HISS gives As on Ga's site near the interface of Al2O3 on As-terminated In0.5Ga0.5As(001) (8.4 Å into the In0.5Ga0.5As from interface 2, the lower As-terminated (001) face of In0.5Ga0.5As against Al2O3, at a site bonded to 4 As) (remark: one site in one model; shallow levels aren't counted) an equilibrium trap charge state with the Fermi level at Ev of In0.5Ga0.5As of 2 e and a thermodynamically stable charge state at EF = E_CBM in In0.5Ga0.5As of 0.00 e.